Simulation summary

We ran PET-MAD-S 1.6 (machine-learned potential) on GaIn₆As₇ in R3m, #160 and found that its volume is 27.6 Å³/atom.
When TlMgGe in P6₃mc, #186 is calculated with DFT-PBEsol, the density of states within about 0.2 eV of the Fermi level is 0.438 states/eV per atom.